Simulation summary

Crystal, System, Functional, Remark, Result
"fluorinated wurtzite ZnO(0001), with 5.6 bridging F per nm²", surface Zn atom (bonded to 3 O and 2 F; 1.1 Å below the surface's top heavy atom; one of 6 alike), r2SCAN+rVV10, the slab has an unscreened polarization field, shortest Zn–O bond length 1.98 Å; distance from Zn to its farthest bonded O neighbor 2.04 Å; length of the Zn–F bond 2.18 Å
bare a-InGaZnO4, "surface Zn atom (bonded to 5 O; 3.0 Å below the adsorbate-free surface's top heavy atom) beside reacted AlEt3 (split into C4H10Al (on O) and C2H5 (on Ga)), areal coverage of 0.86 per square nanometer", r2SCAN+rVV10, "one small patch, and a learned potential made the glass; other products may be lower", shortest Zn–O bond length 1.95 Å; distance from Zn to its farthest bonded O neighbor 2.25 Å